Computed values

Q: What does r2SCAN give for the (10-10) facet of indium nitride (12.4 Å film)?
A: The ionization potential is 5.29 eV.

Task: estimate the PBEsol result for the (11-20) facet of CdMgTe2 (space group P3m1) (9.2 Å film).
Answer: ionization potential 5.67 eV